Within r²SCAN, an O atom (bonded to 3 In; 3.00 Å from the defect) at interstitial H (charge +1; as a hydroxyl; nearest metals Zn at 2.4 Å, Zn at 2.5 Å, In at 2.6 Å, Ga at 2.9 Å and In at 3.0 Å) in a-InGaZnO4 obtained at a quenching rate of 3 K ps⁻¹ (remark: such values missed their lab check; a learned potential made the glass; includes a lasting rearrangement of the glass; the sign means little, as η is near 1) is found to have a quadrupole coupling C_Q of ¹⁷O of 3.31 MHz and a field-gradient asymmetry η of 0.93.